First-principles data

PBEsol gives the (101) surface plane of Rh₅Zn (P4/mmm, #123) (slab thickness = 7.8 Å) a surface energy of 2.53 J/m2.
EAM (force field) predicts that the (101̄1) surface plane of Fe₈Al₃ (R3̄m, #166) (slab thickness = 3.4 Å) has a surface energy of 1.74 J/m2.
MACE-MPA-0 (machine-learned potential) gives the (001) surface plane of Ru₄Ni₃ (C2/m, #12) (slab thickness = 15.2 Å) a surface energy of 2.67 J/m2.
LDA gives the (100) surface plane of MgZn₅O₆ (C2/m, #12) (slab thickness = 12.8 Å) (remark: doubtful: it includes the strain energy of another functional's geometry) a surface energy of 1.00 J/m2.
HSE06 predicts that the (110) surface plane of NbW₂Mo₄ (Fmmm, #69) (slab thickness = 3.9 Å) (remark: doubtful: it includes the strain energy of another functional's geometry) has a surface energy of 3.35 J/m2.
PBEsol gives the (100) surface of La5GaSe4 (I4/m) (14.4 Å film) a surface energy of 0.90 J/m2.
vdW-DF predicts that the (001) surface of Ba4InO (I41/a) (4.5 Å film) (remark: doubtful: it includes the strain energy of another functional's geometry) has a surface energy of 0.58 J/m2.
HSE06 gives the (101) surface of PdNi2Al3 (P4/mmm) (5.5 Å film) (remark: doubtful: it includes the strain energy of another functional's geometry) a surface energy of 2.05 J/m2.
r2SCAN predicts that the (110) surface plane of Y₅PdAl₄ (P4/mmm, #123) (slab thickness = 7.5 Å) has a surface energy of 1.24 J/m2.
HSE06 gives the (010) surface plane of YSbS₃ (P2₁/m, #11) (slab thickness = 6.1 Å) a surface energy of 0.55 J/m2.
PBEsol gives the (001) surface plane of Mg₈AuAl₂ (Immm, #71) (slab thickness = 7.1 Å) a surface energy of 0.83 J/m2.
vdW-DF-cx predicts that the (001) surface plane of Pt₄Ag (C2/m, #12) (slab thickness = 12.0 Å) (remark: doubtful: it includes the strain energy of another functional's geometry) has a surface energy of 2.62 J/m2.
EAM (force field) predicts that the (110) surface plane of Ta₄W₅Mo (P4/mmm, #123) (slab thickness = 4.5 Å) has a surface energy of 2.21 J/m2.
r2SCAN predicts that the (100) surface plane of CePd₂Si₂ (I4/mmm, #139) (slab thickness = 4.1 Å) (remark: doubtful: it includes the strain energy of another functional's geometry) has a surface energy of 1.54 J/m2.
SOGGA predicts that the (010) surface plane of Au₅Cu (Cmmm, #65) (slab thickness = 12.2 Å) (remark: doubtful: it includes the strain energy of another functional's geometry) has a surface energy of 1.24 J/m2.
LDA predicts that the (101̄0) surface plane of Zr₆Al₂P (P6̄2m, #189) (slab thickness = 6.5 Å) (remark: doubtful: it includes the strain energy of another functional's geometry) has a surface energy of 2.03 J/m2.